Computed values

## pyroxene-type BiGaO3
G0W0 with spin-orbit coupling results
calculated VBM–CBM gap: 3.34 eV

## tetragonal Bi3Cd4Rb (#123), (103) facet
DFT (r2SCAN) results
surface energy σ: 0.25 J/m²

## tetragonal AgCdCuSiTe4 (#82)
r2SCAN's bands fitted to HSE06's (with spin-orbit coupling) results
energy gap E_g of the band structure used, at the HSE06+SOC level: 1.25 eV

## hexagonal InSSc2 (#194), spin-orbit: if heavy
linear response in r2SCAN results
electron-phonon coupling constant: 0.34

## monoclinic Na3NbO4 (#12)
hybrid DFT (HSE06) results
calculated direct band gap: 5.70 eV
calculated band gap including spin-orbit coupling: 5.67 eV
mass per unit volume: 3.84 g/cm^3
signed distance to the hull of all other phases (positive above): -94 meV/atom
measured: density 3.84 g/cm³ (form A, monoclinic, X-ray density, Z = 8, X-ray powder diffraction)

## tetragonal BeCd4S5 (#82)
hybrid DFT (HSE06) results
calculated direct band gap: 2.59 eV
calculated band gap including spin-orbit coupling: 2.57 eV
mass per unit volume: 4.53 g/cm^3
signed distance to the hull of all other phases (positive above): 31 meV/atom

## cubic CsCu3S3 (#223)
DFT (r2SCAN) results
bulk modulus B_0: 70 GPa

## tetragonal AsS4Y5 (#87)
DFT (r2SCAN) results
superconducting gap variation across the Fermi surface (r2SCAN, SOC-corrected where applicable): 58 %
clean-limit λ_L (r2SCAN, SOC-corrected where applicable): 42 nm
ξ_0 (clean limit, r2SCAN + any SOC correction): 501 nm
λ⟨ω²⟩ (r2SCAN, with any SOC correction): 195 meV²
logarithmic average phonon frequency ω_log in r2SCAN, including any spin-orbit correction: 16.2 meV

## orthorhombic Bi5Ca2Rh3 (#72)
Meep, on r2SCAN results
wire-grid polarizer extinction ratio at 248 nm: 27.1 dB
WGP transmittance at 248 nm: 47 %

## hexagonal BGa3Ti5 (#193)
G0W0 from r2SCAN results
hot-electron lifetime at 2 eV (G0W0): 4.4 fs
single-shot GW inelastic MFP of excited electrons at 2 eV: 0.6 nm
single-shot GW inelastic MFP of excited electrons at 5 eV: 0.3 nm
hot-hole lifetime at 2 eV (G0W0): 3.7 fs
hole IMFP at 2 eV (G0W0): 0.8 nm

## B2 RuSc (#221)
DFT (r2SCAN) results
net magnetization: 0.00 μ_B/atom

## trirutile-type F6Li2Mo (#136)
r2SCAN+U results
formation energy from the elements: -2.98 eV atom⁻¹